DFT results

* wurtzite AlP (space group P63mc), (11-20) surface, 7.7 Å film: DFT-r2SCAN computed Eg^dir 2.290 eV; vs experimental value: bulk AlP (zincblende, F-43m): smallest direct gap 3.62 eV (300 K, excitonic gap, photoluminescence)